Simulation summary

PBEsol predicts that the (110) surface of RuCo3Ni2 (Pmmm) (6.1 Å film) has a DOS near EF (about ±0.2 eV) of 1.439 states/eV per atom, a spin polarisation of the electronic states near the Fermi level of -24.64 % and a highest spin moment of any atom of 1.690 Bohr magnetons. r²SCAN gives substitutional bromine on the sulfur site in pyrite-type ruthenium(IV) sulfide (Pa-3) (substitution level 1/16) (remark: doubtful: the moment doesn't fit the electron count, so bands are partly filled on this k-mesh) a net magnetic moment of the simulation cell (spin only) of 0.531 Bohr magnetons and a highest spin moment of any atom of 0.182 Bohr magnetons. PBEsol gives Li2 Sn5(100) surface (P4/mbm) (film 10.2 angstroms in thickness) a mean nearest-neighbour distance of 2.967 Å, a slab thickness d between the centres of the outermost atoms of 9.103 Å and a minimum distance between any two atoms of 2.933 Å. rVV10 predicts that Se5 Te3 W4 (P1) has a lattice constant a of 3.442 Å, a unit cell dimension b of 5.940 Å and a cell length c of 14.11 Å. r²SCAN+D3(BJ) predicts that a neutral Se vacancy in W2S3Se (P-3m1) (36-atom cell, from the pure elements) has a ΔEf of 2.77 eV. MACE-MPA-0 (machine-learned potential) gives Ge1 Pd2 Si1 (Pmn2_1) (remark: without LO-TO splitting) an ω_max(Γ) of 308 cm⁻¹. r²SCAN gives substitutional gallium on the cadmium site in Cd1 Hg3 Te4 (P-43m) (substitution level 1/4) a lattice constant a of 6.567 Å, a mean distance between the dopant and its 4 nearest neighbours of 2.674 Å and a lattice volume change on a per-atom basis of -0.397 %. PBEsol gives Ag substituting for Cu in L10 AuCu (P4/mmm) (6.25% Ag) a DOS near EF (about ±0.4 eV) of 0.292 states/eV per atom.